Calculated properties

Q: What does r²SCAN+rVV10 give for the reaction N2H4 → NHNH2* + H* (dissociative adsorption) on bare Si(100), with buckled dimers (p(2×2)) (1.18 nm² cell)?
A: The H-Si distance at the transition state (a bond that the reaction forms) is 1.75 Å, the N-Si distance at the transition state (a bond that the reaction forms) is 1.83 Å, the H-N distance at the transition state (a bond that the reaction breaks) is 1.50 Å and the lower bound on the transition state's imaginary frequency is 1180 cm-1.

Q: What does r²SCAN+rVV10 give for the reaction N-H* + Si3H8 → N-SiH2(SiH3)* + SiH4 on amorphous Si$_{2}$N$_{2}$O substrate exposing 1.7 NH$_{2}$, 3.4 OH and 3.4 NH sites per square nanometer (1.18 nm² surface unit cell) (remark: one patch of a glass that a learned potential made; the slab has a lower form)?
A: The H-Si distance at the transition state (a bond that the reaction forms) is 2.51 Å, the Si-N distance at the transition state (a bond that the reaction forms) is 1.87 Å, the N-H distance at the transition state (a bond that the reaction breaks) is 1.04 Å, the Si-Si distance at the transition state (a bond that the reaction breaks) is 3.08 Å and the lower bound on the transition state's imaginary frequency is 75 cm-1.

Task: estimate the r²SCAN+rVV10 result for the reaction N-H* + Si2H6 → N-SiH3* + SiH4 (first ligand exchange) on NH$_{2}$/NH-terminated β-Si$_{3}$N$_{4}$(0001) (6.0 NH$_{2}$ nm⁻², 6.0 NH nm⁻²) (surface cell area 1.50 nm²).
Answer: H-Si distance at the transition state (a bond that the reaction forms) 2.39 Å, Si-N distance at the transition state (a bond that the reaction forms) 1.82 Å, N-H distance at the transition state (a bond that the reaction breaks) 1.07 Å, Si-Si distance at the transition state (a bond that the reaction breaks) 3.05 Å and lower bound on the transition state's imaginary frequency 142 cm-1

Q: What does r²SCAN+rVV10 give for the reaction H2(g) + Cl* → H* + HCl(g) (exchange with a surface group; the two bonds swap partners) at a surface Si atom on Cl-covered Si(001)-2×1, with one C atom just under the site (2.36 nm² cell)?
A: The H-Si distance at the transition state (a bond that the reaction forms) is 1.68 Å, the H-Cl distance at the transition state (a bond that the reaction forms) is 1.70 Å, the H-H distance at the transition state (a bond that the reaction breaks) is 0.90 Å, the Si-Cl distance at the transition state (a bond that the reaction breaks) is 2.67 Å and the lower bound on the transition state's imaginary frequency is 594 cm-1.

Q: What does r²SCAN+rVV10 give for the reaction GeH3* → GeH2* + H* (decomposition of an adsorbed fragment; the group's H moves to a surface Si atom that is three or more bonds from its site, and its Ge atom bonds to a surface Si atom that is two bonds from its site) at the two atoms of one dimer (Ge-GeH3 and Ge-H) on otherwise clean Si(001)-2×1 (2.36 nm² cell) (remark: a bare dimer is flat rather than buckled in some state; a structure isn't fully relaxed)?
A: The H-Si distance at the transition state (a bond that the reaction forms) is 1.67 Å, the Ge-Si distance at the transition state (a bond that the reaction forms) is 5.00 Å, the Ge-H distance at the transition state (a bond that the reaction breaks) is 1.96 Å and the lower bound on the transition state's imaginary frequency is 756 cm-1.

Q: What does r²SCAN+rVV10 give for the reaction GeH4(g) + Cl* → H* + GeH3Cl(g) (exchange with a surface group; the two bonds swap partners) at a surface Si atom on Cl-covered Si0.75Ge0.25(001)-2×1, strained to the lattice of Si (−1.0%) (2.36 nm² cell) (remark: one random arrangement of the alloy)?
A: The H-Si distance at the transition state (a bond that the reaction forms) is 1.58 Å, the Ge-Cl distance at the transition state (a bond that the reaction forms) is 2.61 Å, the H-Ge distance at the transition state (a bond that the reaction breaks) is 1.86 Å, the Si-Cl distance at the transition state (a bond that the reaction breaks) is 2.44 Å and the lower bound on the transition state's imaginary frequency is 289 cm-1.

Task: estimate the r²SCAN+rVV10 result for the reaction O-H* + Si2H6 → O-SiH3* + SiH4 on methylated amorphous SiO$_{2}$ as a model for SiOCH, with 2.8 Si–CH$_{3}$ nm⁻² and 1.4 OH nm⁻² (1.45 nm² surface unit cell) (remark: one patch of a glass that a learned potential made; the slab may have a lower form).
Answer: H-Si distance at the transition state (a bond that the reaction forms) 2.09 Å, Si-O distance at the transition state (a bond that the reaction forms) 1.85 Å, O-H distance at the transition state (a bond that the reaction breaks) 1.06 Å, Si-Si distance at the transition state (a bond that the reaction breaks) 2.68 Å and lower bound on the transition state's imaginary frequency 587 cm-1

Task: estimate the r²SCAN+rVV10 result for the reaction SiH2* → SiH* + H* (decomposition of an adsorbed fragment; the group's H moves to a surface Si atom that is two bonds from its site) bridging the two atoms of one dimer (Si and Si) on otherwise clean Si(001)-(2×1) with one subsurface P atom directly below the reaction site (surface cell area 2.36 nm²).
Answer: H-Si distance at the transition state (a bond that the reaction forms) 1.79 Å, Si-H distance at the transition state (a bond that the reaction breaks) 1.74 Å and lower bound on the transition state's imaginary frequency 574 cm-1